orthorhombic YAgHfS4 (Imma) / DFT-r2SCAN / E_form -1.68 eV/atom
cubic LiBa4Pa3S12 (Im-3m) / r2SCAN+rVV10 / E_form -2.05 eV/atom
rhombohedral Ag8SeCl6 (R-3) / DFT-r2SCAN / E_form -0.51 eV/atom
Y6SnP2Se3 (C2/m) / DFT-r2SCAN / E_form -1.83 eV/atom
hexagonal BaAuSb (P-6m2) / r2SCAN+rVV10 / E_form -1.04 eV/atom
orthorhombic CsRbSe (Pnma) / r2SCAN+rVV10 / E_form -1.31 eV/atom
tetragonal SrRhBN (P4/nmm) / DFT-r2SCAN / E_form -0.93 eV/atom
monoclinic ScZr5Ir6 (C2/m) / DFT-r2SCAN / E_form -0.92 eV/atom
SmCuGa3 (I4mm) / DFT-r2SCAN / E_form -0.58 eV/atom
orthorhombic Cs7TaP4 (Pmn21) / r2SCAN+rVV10 / E_form -0.59 eV/atom
cubic Sr6Bi2ON (Fm-3m) / r2SCAN+rVV10 / E_form -1.43 eV/atom
monoclinic Ni4Ag2Si7 (C2/m) / DFT-r2SCAN / E_form -0.28 eV/atom